AgCo2F8Mg (Amm2)
functional: r2SCAN+U
bulk modulus: 106 GPa

InMo6Se8 Chevrel phase
functional: r2SCAN meta-GGA
reflectance (450 nm): 41 %
reflectance (550 nm): 41 %
reflectance (633 nm): 42 %
reflectance (650 nm): 42 %

Cu2Ga2Hf (P4/nmm)
functional: r2SCAN meta-GGA
states at the Fermi level per eV per atom of its element (Hf 5d): 0.89
states at the Fermi level per eV per atom of its element (Cu 3d): 0.11
states at the Fermi level per eV per atom of its element (Ga 4s): 0.022
states at the Fermi level per eV per atom of its element (Ga 4p): 0.26

XA-type CoFe2Si
functional: r2SCAN meta-GGA
remark: metallic, and in good metals electrons carry most of the heat
bulk over shear modulus: 1.95
longitudinal sound speed: 6.93 km/s
transverse sound speed: 3.83 km/s
mean sound speed: 4.26 km/s
Debye temperature: 575 K
minimum lattice thermal conductivity: 1.7 W/(m K)